Calculated properties

1. Ni₂SnO₄ [No. 227]: r2SCAN+U shear modulus 60 GPa, Young modulus 162 GPa
2. Ca₂Fe₃IrGe₄ [No. 1], (01-1) surface: DFT (r2SCAN) surface formation energy 1.20 J/m^2
3. As₂Te₃ [No. 14]: r2SCAN+rVV10 shear modulus 13 GPa, Young modulus 31 GPa
4. WRe₂Os₂C₂ [No. 194]: DFT (r2SCAN) E_form -0.06 eV/atom
5. HfInGa₂ [No. 63]: DFT (r2SCAN) V/N 19.5 Å³/atom
6. MnSnVO6 [Pbcn]: r2SCAN+U+rVV10 (remark: the magnetic order is undecided) magnetic moment per atom 0.44 μB per atom
7. Sc₂ZrTc [No. 63]: DFT (r2SCAN) V/N 21.1 Å³/atom
8. YTi₄N₅ [No. 166]: DFT (r2SCAN) magnetic moment per atom 0.00 μB per atom
9. CaMo₄Au₂ [No. 99]: DFT (r2SCAN) ρ 10.96 g/cm3, signed distance to the hull of all other phases (positive above) 225 meV atom⁻¹, E_coh 4.59 eV/atom, density of states at the Fermi level 0.67 per eV per atom
10. pyrite-type ZnSe₂ [No. 205]: DFT (r2SCAN) magnetic moment per atom 0.00 μB per atom
11. Bi₂VTe₅ [No. 2]: r2SCAN+rVV10 E_form -0.32 eV/atom
12. CsMgAlF₆ [No. 74], (110) surface: DFT (r2SCAN) surface formation energy 0.74 J/m^2
13. LuMoGe [No. 62]: DFT (r2SCAN) density of states at the Fermi level 0.41 per eV per atom
14. MgCr₂Si₂ [No. 139]: DFT (r2SCAN) shear modulus 41 GPa, Young modulus 107 GPa
15. LiTi₂VN₄ [No. 166]: DFT (r2SCAN) E_form -1.51 eV/atom
16. ScMoO₃ [No. 148]: r2SCAN+U shear modulus 72 GPa, Young modulus 193 GPa